Simulation summary

Formula, Space group, Functional, Result
Ca3SiO4Br2, P-1, r2SCAN, energy above hull 17 meV/atom; cohesive energy 5.51 eV/atom; density 3.45 g/cm³
orthorhombic CdPt3O6, Cmmm, r2SCAN, energy above hull 0.0 meV/atom; cohesive energy 4.35 eV/atom; density 11.23 g/cm³; formation energy with spin-orbit coupling -0.851 eV/atom